Calculations on ordered Zr<sub>0.25</sub>Ti<sub>0.75</sub>O<sub>2</sub> (space group C222) (under +2.4% shear between [100] and [010]) with GFN1-xTB (tight binding) (remark: doubtful: the cells may differ in a second way, such as a distortion that only some of them made, so their differences needn't come from the stated change) yield a conduction-band effective mass of 1.57 mₑ.

Calculations on AlScO<sub>3</sub> (space group R32) (uniaxial [0001] strain of -1%) with PBEsol yield a conduction-band effective mass of 1.81 mₑ.

With PBE, we obtain for Cd<sub>2</sub>K<sub>3</sub>Cl<sub>7</sub> (space group I4/mmm) ((100) in-plane biaxial strain of -1.5%) a conduction-band effective mass of 0.44 mₑ.

Calculations on ordered ScIn<sub>0.5</sub>Ga<sub>0.5</sub>S<sub>3</sub> (space group Cm) ((001) in-plane biaxial strain of +1%) with LDA yield a conduction-band effective mass of 0.82 mₑ.

Calculations on Sn<sub>2</sub>ZnCaO<sub>6</sub> (space group R3) with PBE yield a conduction-band effective mass of 0.25 mₑ.

Calculations on ScInAl2N4 (space group Pm) with PBE yield a conduction-band effective mass of 0.25 mₑ.

Calculations on PbSnO3 (space group P4mm) (on the lattice of PbTiO3) with LDA yield a conduction-band effective mass of 0.31 mₑ.

With PBEsol, we obtain for rocksalt SrSe (space group Fm-3m) a conduction-band effective mass of 0.37 mₑ.